{"compound": "low-density amorphous InGaZnO4 (4.75 g/cm³)", "system": "O atom (bonded to 1 In and 2 Ga; 2.25 Å from the defect) at interstitial H (charge -1; as H on metal; nearest metals Ga at 1.6 Å, Ga at 2.0 Å, Ga at 2.8 Å, Zn at 3.3 Å and In at 3.4 Å)", "method": "LAK on r2SCAN geometries", "remark": "such values missed their lab check; a learned potential made the glass; usually not the lowest form at this charge", "¹⁷O quadrupole coupling constant (C_Q) [MHz]": -5.11}